Computed values

[rev-vdW-DF2] O at a subsurface interstitial site of Al-terminated RuAl(100), weakest-bound of 4 O_ads per cell (5.6 nm⁻²) taken to its lowest-energy O_sub site ≤ 2.15 Å deep, the rest remaining O_ads (remark: this method missed its lab check on pure metals; metastable, as a structure with another adatom moved lies lower): relative energy (on-surface oxygen taken as zero) = 2.86 eV